Simulation summary

free pair of neutral rubidium and zirconium atoms, lowest-energy state found, ratio of the interatomic potential to the unscreened nuclear repulsion; scalar-relativistic r2SCAN (remark: not checked against measurements; r2SCAN's free Zr atom has a configuration that isn't the lowest in CCSD(T)); screening function of the repulsive pair potential at 3 Å: -5.28e-05
amorphous 2:1:2 indium-gallium-zinc oxide, O atom (neighbours Zn at 1.97 Å (which has 4 O), Ga at 2.02 Å (5 O), In at 2.13 Å (5 O), In at 2.17 Å (4 O); 3.69 Å from the defect) at an O vacancy (charge +1; the missing O was bonded to 2 In and 2 Zn; nearest metals In at 2.3 Å, In at 2.3 Å, Zn at 2.7 Å, Zn at 3.1 Å and In at 3.7 Å); LAK on r2SCAN geometries (remark: a learned potential made the glass; it may ionize in a larger cell; this form is never the stable one in HSE06); local s spin magnetization inside the PAW sphere: 0.005 electrons; p-projected spin density integrated over the atomic PAW sphere: 0.031 electrons
the gas-phase reaction SiCl3(CH2CH2CH3) + SiH(NH2)3 → SiHCl2(CH2CH2CH3) + SiCl(NH2)3, second reactant: a molecular model of a hydride on nitride; surface modeled: silicon nitride; ωB97M-V//ωB97X-D3(BJ) (remark: not checked against measurements); enthalpy of activation at 298 K (singlet pathway, from separated reactants): 123.7 kJ mol⁻¹
tungsten aluminum boride MAB phase, J ⟂ [10-1] within the (111) surface plane, single crystal, Fuchs-Sondheimer-type diffuse surfaces with p = 0; r2SCAN + a Boltzmann size-effect model (remark: not checked against measurements; its bulk resistivity comes from a calculation that missed its lab check); square-wire resistivity at 295 K and 5 nm linewidth: 194 micro-ohm cm; square-wire resistivity at 295 K and 10 nm linewidth: 124 micro-ohm cm; square-wire resistivity at 295 K and 20 nm linewidth: 88.9 micro-ohm cm
fourth transition state in the aqueous cleavage of the B-N bond of B(OH)2-NHBH2 (a cluster model of boron nitride) by H3PO4, 3 further explicit waters, etchant at 1 mol/L, associative path; at this point: B-N breaks and H transfer; B3LYP-D4/C-PCM; B–N_LG distance (LG: leaving group): 1.938 Å; absolute value of the imaginary frequency: 258 1/cm
second intermediate in the aqueous cleavage of the Si-C bond of SiF3-CH3 (a cluster model of a low-k organosilicate) by F⁻, 1 further explicit water, etchant at 1 mol/L, associative path; at this point: adduct; B3LYP-D4/C-PCM; Si–C_LG distance (LG: leaving group): 1.897 Å; new-bond length d(Si–O): 2.312 Å; angle between the newly formed bond and the leaving-group bond: 87 °
COOH* → CO2* + H* on the Al-terminated Al3Ti(110) surface; harmonic transition-state theory on RPBE//rev-vdW-DF2 (remark: further bonds break past the saddle); log10 k_fwd (s⁻¹) at 200 °C: 4.6; log10 k_fwd (s⁻¹) at 300 °C: 6.0; log10 k_fwd (s⁻¹) at 400 °C: 7.0; 300 °C reverse rate constant per site at unit coverages, log10(k/s⁻¹): 5.1
interstitial H in amorphous In-Ga oxide (In:Ga = 1:1), 180-atom sample no. 4; r2SCAN + transition-state theory (remark: a learned potential made the glass; the activation energy is too high, to judge by measurements); activation energy of diffusion for the defect in the +1 charge state, 100–400 °C: 1.21 eV; Arrhenius pre-exponential of the diffusivity as log10(D0 in cm²/s), q = +1, T = 100–400 °C: -1.6
the aqueous equilibrium [YF2(H2O)6]⁺ ⇌ [YF2(OH)(H2O)5] + H⁺; PBE0-D3(BJ)/SMD//B3LYP-D4 with 12 explicit outer waters (remark: the same calculation in ωB97M-V/SMD missed its lab check; the method's mean absolute error on like measurements is 2.2 log units); pK_a at 25 °C: 7.7
SiO2 on Si(110), interstitial H (charge +1; 1.3 Å into the amorphous SiO2 from the interface; nearest its centre are H at 0.0 Å, O at 1.0 Å and O at 1.9 Å) in a stack; PBEsol on HSE06 geometries (remark: atoms' shifts narrowly missed their lab check; one small model of the interface); defect-induced initial-state Si 2p core-level shift for one atom 2.8 Å from the defect center: 0.57 eV; defect-induced initial-state Si 2p core-level shift for one atom 3.0 Å from the defect center: 0.58 eV; defect-induced initial-state O 1s core-level shift for one atom 3.1 Å from the defect center: 0.43 eV; defect-induced initial-state O 1s core-level shift for one atom 3.2 Å from the defect center: 0.84 eV; defect-induced initial-state O 1s core-level shift for one atom 3.4 Å from the defect center: 0.91 eV; defect-induced initial-state Si 2p core-level shift for one atom 3.4 Å from the defect center: 0.50 eV
unsupported (010) nanosheet comprising 6 cationic layers of orthorhombic Pca21-ZrO2, top and bottom surfaces each with 2 adsorbed HF per 27 Å² cell, polar direction c; PBEsol on r2SCAN+rVV10 geometries (remark: not checked against measurements); γ_surf (mean of both faces, relative to the crystal and free HF at 0 K): -0.76 J/m²; formation energy relative to monoclinic P21/c bulk and gas-phase HF at 0 K: -160.4 meV per cation; bulk energy of the parent phase with respect to monoclinic P21/c bulk: 52.3 meV per cation; ΔE_ads per HF vs. the bare slab (exothermic if negative): -2.068 eV
non-crystalline In-Ga oxide of metal composition In:Ga = 3:1, Ga atom (neighbours O at 1.81, 1.84 and 1.89 Å; nearest metal In at 2.95 Å; 1.78 Å from the defect) with the most spin in its sphere at an O vacancy (charge +1; the missing O was bonded to 3 In and 1 Ga; nearest metals Ga at 1.8 Å, In at 2.3 Å, In at 2.4 Å, In at 3.2 Å and In at 3.7 Å); LAK on r2SCAN geometries (remark: a learned potential made the glass; it may ionize in a larger cell; this form is never the stable one in HSE06); local s spin magnetization inside the PAW sphere: 0.080 electrons; p-projected spin density integrated over the atomic PAW sphere: 0.081 electrons; d-projected spin population within the atomic PAW sphere: 0.008 electrons
gaseous GeCl3(OtBu), name: (tert-butoxy)trichlorogermane; PBE0-D3(BJ)//ωB97X-D3(BJ) (remark: not checked against measurements); vertical IE: 10.26 eV; vertical electron affinity EA_v: 0.23 eV; adiabatic electron affinity (AEA): 1.60 eV; E(neutral) − E(anion) at the anion's equilibrium geometry: 3.28 eV
amorphous InGaZnO4 of low density (5.53 g/cm³), O atom (bonded to 1 In, 1 Ga and 1 Zn; 2.99 Å from the defect) at an O vacancy (charge 0; the missing O was bonded to 3 In and 1 Ga; nearest metals In at 1.7 Å, Ga at 1.8 Å, In at 2.4 Å, In at 2.6 Å and Zn at 3.3 Å); LAK on r2SCAN geometries (remark: such values missed their lab check; a learned potential made the glass; the sign means little, as η is near 1); C_Q(¹⁷O): 4.65 MHz
Pbcn-phase HfO2 with Y and Ta substituting 6.25% and 6.25% of the cations, respectively, zero stress, one Hf28Y2Ta2O64 special quasirandom structure (SQS); r2SCAN+rVV10; Y effective coordination number: 5.8; mean bond length of yttrium atoms: 2.221 Å; Hf effective coordination number: 5.8; mean bond length of hafnium atoms: 2.080 Å; Ta effective coordination number: 5.7; mean bond length of tantalum atoms: 1.987 Å
zinc blende gallium arsenide, arsenic antisite on the gallium site (As_Ga), charge +1, spin 1/2, about Td symmetry, nucleus: Ga with 4 As at 2.45 to 2.46 Å, 6.13 Å from the atom with the most spin, mean of 12 alike; r2SCAN on HSE06 geometries; integrated spin magnetization in the atom's Voronoi volume: 0.005 electrons
gas-phase reaction MoF5(NiPr2) → MoF5 + NiPr2; a collision-limit estimate on ωB97M(2)//PBE0-D3(BJ) (remark: not checked against measurements); upper-bound log10 k(p→∞) at 200 °C, with k in s⁻¹: -2.5; upper-bound log10 k(p→∞) at 300 °C, with k in s⁻¹: 1.5; upper-bound log10 k(p→∞) at 400 °C, with k in s⁻¹: 4.3
Cu(100) with 3.9 Br/nm² on the terrace, etch step *CuBr + *Br → CuBr2(g) (the Cu is an adatom, and takes Br from the terrace), 1.01 nm² surface cell; RPBE//r2SCAN+rVV10 (remark: not checked against measurements; the open-shell product is less sure); overall energy barrier, desorption included (largest energy rise from any state to any later state): 1.99 eV
the gas-phase insertion SiHCl3 + SiCl2 → SiHCl2SiCl3; ωB97M-V//ωB97X-D3(BJ); Eckart tunnelling factor κ at 100 °C for the highest TS: 1; Eckart tunnelling factor κ at 200 °C for the highest TS: 1; Eckart tunnelling factor κ at 300 °C for the highest TS: 1; Eckart tunnelling factor κ at 400 °C for the highest TS: 1
monoclinic ZrO2 of space group P21/c doped with Y (12.5% of cation sites) and Ti (6.25% of cation sites), compensated by vacancies on 3.12% of O sites, zero stress, one Zr26Y4Ti2O62 special quasirandom structure (SQS); GGA-PBEsol (remark: not checked against measurements); shortest pseudocubic lattice parameter: 5.169 Å; intermediate-length cell edge in the pseudocubic setting: 5.227 Å; longest pseudocubic lattice parameter: 5.290 Å
homogeneous gas-phase conversion of HfCl4 to Hf(N(CH3)2)Cl3 by ligand exchange with Al(N(CH3)2)3 releasing Al(N(CH3)2)2Cl; ωB97X-D3(BJ); length of the newly formed Hf–N bond in the first product: 1.98 Å; Mayer bond order (MBO) of the newly formed Hf–N bond in the first product: 1.20; first product's Hirshfeld charge on hafnium: 0.66 e; length of the new aluminum–chlorine bond in the second reaction product: 2.10 Å; Mayer's bond order for the new aluminum-chlorine bond in the second-listed product: 1.13; charge on the aluminum centre in the second product by Hirshfeld partitioning: 0.57 e
free pair of neutral arsenic and palladium atoms, state: lowest found, energy reference: free atoms; scalar-relativistic LDA (remark: not checked against measurements); interaction energy at a separation of 0.3 Å: 9365.0 eV; interaction energy at a separation of 0.35 Å: 6251.4 eV; interaction energy at a separation of 0.4 Å: 4379.4 eV; interaction energy at a separation of 0.45 Å: 3150.6 eV; interaction energy at a separation of 0.5 Å: 2239.8 eV; interaction energy at a separation of 0.6 Å: 1199.2 eV
bare Ir(111), C atom (in C14H17Ru; bonded to 3 C and Ru; one of 2 alike) of the adsorbed product of the step Ru(EtCp)2 → C14H17Ru* + H* (Ru(EtCp)2 dissociates at a C-H bond of an ethyl's CH3), coverage 0.98 per nm²; RPBE ΔSCF on r2SCAN+rVV10 geometries (remark: not checked against measurements; the product may have lower forms); core-level C 1s binding-energy shift (relative to C bonded to 3 C and Ru in gaseous Ru(EtCp)2, after adding the adsorbate-free surface's work function): -0.04 eV
3-layer stack of α-In2Se3 (fourfold side down) in AbBcA BaAcB AbBcA stacking, site order: bottom to top, uppercase = anion; rev-vdW-DF2 with spin-orbit coupling (remark: not checked against measurements; rough, as the gap is nearly or fully closed); share of the CBM partial charge density in layer 2 from the bottom: 3 %; share of the CBM partial charge density in layer 3 from the bottom: 68 %